Within DFT-PBE, FeNiB2 (Pmc21) is found to have a D(E) averaged from about 0.4 eV below to about 0.4 eV above EF of 0.403 states/eV per atom. A 2D slab of In2SeS (parallel-stacked bilayer with S in the hollow position) was studied in HSE06@PBE (remark: doubtful), where its CBM depth below vacuum equals 4.26 eV.